{"compound": "KPbP", "space_group": "P63mc", "method": "GGA-PBEsol", "c13 [GPa]": 14.47, "c33 [GPa]": 32.06, "c44 [GPa]": 13.32, "Poisson's ratio (Hill)": 0.248}
{"compound": "TaW6Al", "space_group": "P4/mmm", "system": "neutral vacancy on the W sublattice (site 1 of 3), 32-site supercell, all Δμ = 0 relative to the elemental phases", "method": "PET-OMat-S (machine-learned potential)", "energy of formation [eV]": 2.4}